First-principles data

- BaIn₂Sb₂ in No. 160: r²SCAN+rVV10 crystal density 5.69 g/cm³, decomposition energy (negative if stable) 22 meV per atom, cohesive energy 3.26 eV/atom, density of states at the Fermi energy 0.01 per eV per atom
- SrInGe in No. 62: r²SCAN+rVV10 crystal density 5.62 g/cm³, decomposition energy (negative if stable) 37 meV per atom, cohesive energy 3.46 eV/atom, density of states at the Fermi energy 0.25 per eV per atom
- ordered LuSe₀.₇₅S₀.₂₅ in No. 166: r2SCAN meta-GGA crystal density 9.38 g/cm³, cohesive energy 5.33 eV/atom, density of states at the Fermi energy 0.339 per eV per atom
- LuGaAlSi₂ in No. 156: r2SCAN meta-GGA crystal density 5.64 g/cm³, decomposition energy (negative if stable) 82 meV per atom, cohesive energy 4.32 eV/atom, density of states at the Fermi energy 0.29 per eV per atom
- NbS₃ in No. 11: rev-vdW-DF2 crystal density 4.33 g/cm³, decomposition energy (negative if stable) 37 meV per atom, density of states at the Fermi energy 0.30 per eV per atom; vs observed: NbS3 (distorted ZrSe3 type, P-1): density = 4.143 g/cm³
- Li₃B₄ in No. 166: r²SCAN+rVV10 crystal density 1.65 g/cm³, decomposition energy (negative if stable) 143 meV per atom, cohesive energy 4.39 eV/atom, density of states at the Fermi energy 0.20 per eV per atom
- KSbO₂ in No. 15: r²SCAN+rVV10 crystal density 4.43 g/cm³, decomposition energy (negative if stable) -34 meV per atom, cohesive energy 4.05 eV/atom
- Rb₂PtSe₂ in No. 71: r²SCAN+rVV10 crystal density 6.06 g/cm³, decomposition energy (negative if stable) -93 meV per atom, cohesive energy 3.69 eV/atom
- La₄RuS₃ in No. 221: r2SCAN meta-GGA crystal density 6.11 g/cm³, decomposition energy (negative if stable) 48 meV per atom, cohesive energy 5.70 eV/atom, density of states at the Fermi energy 0.70 per eV per atom
- YNi2Zn3 in P6/mmm: r²SCAN+rVV10 crystal density 7.50 g/cm³, decomposition energy (negative if stable) -17 meV per atom, cohesive energy 3.61 eV/atom, density of states at the Fermi energy 0.56 per eV per atom
- Ba₂ZrSe₄ in No. 139: r²SCAN+rVV10 crystal density 5.18 g/cm³, decomposition energy (negative if stable) 47 meV per atom, cohesive energy 5.08 eV/atom
- In₆WO₁₂ in No. 148: r2SCAN meta-GGA crystal density 7.55 g/cm³, decomposition energy (negative if stable) 7 meV per atom, cohesive energy 4.91 eV/atom
- Hg₂MoO₄·H₂O in No. 15: r²SCAN+rVV10 crystal density 6.48 g/cm³, decomposition energy (negative if stable) 41 meV per atom, cohesive energy 3.90 eV/atom
- NaCaHg in No. 62: DFT (PBEsol) crystal density 5.15 g/cm³, density of states at the Fermi energy 0.64 per eV per atom
- TlLa2CuSe4 in Cmcm: r²SCAN+rVV10 crystal density 6.32 g/cm³, decomposition energy (negative if stable) 20 meV per atom, cohesive energy 4.80 eV/atom
- SrAs in P63/mmc: r2SCAN meta-GGA crystal density 4.35 g/cm³, decomposition energy (negative if stable) 19 meV per atom, cohesive energy 3.61 eV/atom
- CsBi₂ClF₆ in No. 38: r²SCAN+rVV10 crystal density 6.39 g/cm³, decomposition energy (negative if stable) 44 meV per atom, cohesive energy 3.82 eV/atom
- BaSbO₃Se in No. 148: r2SCAN meta-GGA crystal density 4.85 g/cm³, decomposition energy (negative if stable) 45 meV per atom, cohesive energy 4.52 eV/atom
- Ag₂BeTe₂ in No. 115: r2SCAN meta-GGA crystal density 6.73 g/cm³, decomposition energy (negative if stable) 146 meV per atom, cohesive energy 2.91 eV/atom
- Li₂AuBi₂ in No. 141: r²SCAN+rVV10 crystal density 8.71 g/cm³, decomposition energy (negative if stable) 91 meV per atom, cohesive energy 2.72 eV/atom, density of states at the Fermi energy 0.34 per eV per atom
- Sr₂Au in No. 139: DFT (PBE) crystal density 5.66 g/cm³, decomposition energy (negative if stable) 59 meV per atom, cohesive energy 2.61 eV/atom, density of states at the Fermi energy 0.91 per eV per atom
- Os2TaGa in Fm-3m: r2SCAN meta-GGA crystal density 17.59 g/cm³, decomposition energy (negative if stable) -101 meV per atom, cohesive energy 7.15 eV/atom, density of states at the Fermi energy 0.04 per eV per atom
- Hf₂ZrGeO₈ in No. 121: r2SCAN meta-GGA crystal density 8.25 g/cm³, decomposition energy (negative if stable) 11 meV per atom, cohesive energy 7.04 eV/atom
- rutile-type PdF₂ in No. 136: r²SCAN+rVV10 crystal density 5.76 g/cm³, cohesive energy 3.48 eV/atom; vs observed: density = 5.76 g/cm³ (tetragonal, 298 K); PdF2 (phase not stated): cohesive energy = 3.46 eV per atom (heats of formation)